Simulation summary

* amorphous silicon lanthanum aluminum oxynitride (Si0.63La0.2Al0.17O0.907N0.605): hybrid DFT (HSE06) (remark: a learned potential made the glass) theoretical gap with tail states 4.497 eV
* a-Sn0.78Al0.22Ox: r2SCAN with HSE06's shift (remark: a learned potential made the glass) theoretical Tauc gap 2.475 eV, refractive index at 633 nm 2.004